Calculations on the reaction O(g) → O(surface) on InP(110) surface carrying 16.3 adsorbed oxygen atoms per nm², with no adsorbates beforehand (simulation cell with a 1.47 nm² cross-section parallel to the surface) with HSE06//r2SCAN+rVV10 (remark: r2SCAN+rVV10 missed its lab check on metals; a rebuilt layer, which a real surface needn't reach) yield a mean reaction energy (from zero up to this coverage) of -5.65 eV.
With rev-vdW-DF2//r2SCAN+rVV10, we obtain for the reaction 1/2 H2(g) → H(surface) on 4H-SiC(000-1), with one H on each top C atom, after adsorbing 6.1 H per nm² (0.98 nm² cell) (remark: r2SCAN+rVV10 missed its lab check on metals; a rebuilt layer, which a real surface needn't reach; on the hexagonally stacked one of this polytype's two terraces) a mean reaction energy (from zero up to this coverage) of 0.11 eV and a mean reaction energy (from 4.1 per nm² up to this coverage) of -0.39 eV.
Calculations on the reaction NH2(surface) + HBr(g) → Br(surface) + NH3(g) on β-Si3N4(10-10) carrying NH2 at 4.5 per nm² and NH at 4.5 per nm², with 3.0 NH2 per nm² converted to Br (simulation cell with a 1.32 nm² cross-section parallel to the surface) with HSE06//r2SCAN+rVV10 (remark: not checked against measurements) yield a mean reaction energy (from zero up to this coverage) of -0.03 eV and a mean reaction energy (from 1.5 per nm² up to this coverage) of 0.08 eV.
Calculations on the reaction HF(g) → HF(surface, split or whole) on clean (110) surface of rutile-phase GeO2 following HF adsorption to a coverage of 8.4 molecules/nm² (simulation cell with a 1.07 nm² cross-section parallel to the surface) with r2SCAN+rVV10 (remark: not checked against measurements; sensitive to the slab's thickness) yield a mean reaction energy (from zero up to this coverage) of -1.36 eV and a mean reaction energy (from 5.6 per nm² up to this coverage) of -0.71 eV.
With RPBE//r2SCAN+rVV10, we obtain for the reaction N(surface) + 3 HF(g) → 3 F(surface) + NH3(g) on GaN(10-10) with Ga–F and N–H capping, one per top atom, after 2.0 N per nm² have each given way to 3 F (simulation cell with a 0.99 nm² cross-section parallel to the surface) (remark: not checked against measurements; a rebuilt layer, which a real surface needn't reach) a mean reaction energy (from zero up to this coverage) of -0.62 eV and a mean reaction energy (from 1.0 per nm² up to this coverage) of -0.94 eV.
Calculations on the reaction O(surface) + Br2(g) → 2 Br(surface) + 1/2 O2(g) on initially bare C-type (bixbyite) Y2O3(111) after 2-for-1 substitution of Br for O at 6.2 O sites per square nanometer (simulation cell with a 1.94 nm² cross-section parallel to the surface) with rev-vdW-DF2//r2SCAN+rVV10 (remark: not checked against measurements; a rebuilt layer, which a real surface needn't reach) yield a mean reaction energy (from zero up to this coverage) of -0.27 eV.
Calculations on the reaction 1/2 H2(g) → H(surface) on Ge(111), with one H on each top Ge atom, after adsorbing 9.6 H per nm² (1.25 nm² cell) with HSE06//r2SCAN+rVV10 (remark: r2SCAN+rVV10 missed its lab check on metals; a rebuilt layer, which a real surface needn't reach) yield a mean reaction energy (from zero up to this coverage) of 0.19 eV and a mean reaction energy (from 6.4 per nm² up to this coverage) of 0.17 eV.